First-principles data

[r²SCAN on HSE06 geometries] β-Ga2O3 (C2/m), F on O's site next to Li on Ga's site, charge +2, spin 3/2, on the Ga site with 4 O at a mean 1.84 Å and the O site with 4 Ga at a mean 2.01 Å, about Cs symmetry, nucleus: Ga with 6 O at 1.93 to 2.06 Å, 2.02 Å from the atom with the most spin, mean of 2 alike (remark: the ground state is unsure): C_Q(⁶⁹Ga) = 11.8 MHz, integrated spin magnetization in the atom's Voronoi volume = -0.008 electrons
[r²SCAN on HSE06 geometries] wurtzite gallium(III) nitride, Li dopant on a Ga site complexed with a Mn dopant on a Ga site, charge +1, spin 1/2, about Cs symmetry, nucleus: Ga with 4 N at 1.93 to 1.95 Å, 5.19 Å from the atom with the most spin (remark: the ground state is unsure; may not be the lowest state of this charge; may be spin-contaminated): C_Q(⁶⁹Ga) = 11.2 MHz, integrated spin magnetization in the atom's Voronoi volume = 0.005 electrons